First-principles data

a vacancy of O at the 180° domain wall on (010) in polar orthorhombic (Pca21) HfO2, with the tetragonal pattern kept and the polar layers in register, at -1% biaxial strain across the polar axis, charge +2, defect at (0.25, 0.75, 0.25) of the non-polar parent's cell, 3-fold O site, one defect per 53 Å² of wall
functional: PBEsol on r2SCAN+rVV10 geometries
remark: not checked against measurements; uncorrected for its images' field, which can attract the wall
absolute energy difference between the two domains: 0.021 eV

Al in place of Hf at the head-to-tail 90° domain wall on (011) in polar orthorhombic (Pca21) Hf0.5Zr0.5O2, a twin that exchanges b and c, by the operation (a,c,b), cations ordered in planes that alternate along a, charge -1, defect at (0, 0, 0) of the non-polar parent's cell, one defect per 75 Å² of wall
functional: r2SCAN+rVV10
remark: not checked against measurements; the periodic cell distorts the wall's potential step; uncorrected for its images' field, which can attract the wall
absolute energy difference between the two domains: 0.000 eV

Y_Hf–V_O pair at the 180° domain wall lying in the (010) plane of the polar o-phase (Pca2₁) of HfO2, with tetragonal displacements continuing across the wall and no slip of the polar layers, defect associate of charge +1 occupying (0, 0, 0) and (-0.25, -0.25, 0.25) in reduced coordinates of the nonpolar parent, 3-fold coordinated oxygen site, 53 Å² of wall per associate
functional: r2SCAN+rVV10
remark: not checked against measurements; uncorrected for its images' field, which can attract the wall
absolute energy difference between the two domains: 0.110 eV

La in place of Hf paired with a vacancy of O at the 180° domain wall on (010) in polar orthorhombic (Pca21) HfO2, with the tetragonal pattern reversed and the polar layers in register, which is locally Pbca, charge +1, defect at (0, 0, 0) and (0.25, -0.25, -0.25) of the non-polar parent's cell, 3-fold O site, one defect per 53 Å² of wall
functional: PBEsol on r2SCAN+rVV10 geometries
remark: not checked against measurements; the defect's form is only metastable; uncorrected for its images' field, which can attract the wall; the defect changes its form as the wall passes
absolute energy difference between the two domains: 0.286 eV